Relaxed structures from a DFT study of the gas-phase protolysis TaCl5 + PH3 → Ta(PH2)Cl4 + HCl

They can include metastable forms and fragments. Learned potentials proposed many of the starting structures.

A free molecule (4 Cl, 2 H, 1 P and 1 Ta atoms, singlet), relaxed in ωB97X-D3(BJ):
8
pbc="F F F"
Ta -0.374 0.358 0.662
Cl 1.146 0.742 2.298
Cl -2.563 0.916 0.914
Cl -0.729 -1.84 1.248
Cl 0.118 2.281 -0.506
P 0.206 -0.683 -1.502
H 0.902 -1.855 -1.143
H 1.294 0.081 -1.972

The reactants' complex (5 Cl, 3 H, 1 P and 1 Ta atoms, singlet), relaxed in ωB97X-D3(BJ):
10
pbc="F F F"
Ta -0.167 0.565 1.017
Cl -2.372 0.643 0.29
Cl 2.131 0.178 1.09
Cl 0.254 2.46 -0.257
Cl -0.418 1.529 3.059
Cl -0.511 -1.66 1.632
P 0.199 -0.692 -1.301
H 1.049 -1.808 -1.241
H -0.934 -1.244 -1.925
H 0.77 0.029 -2.365
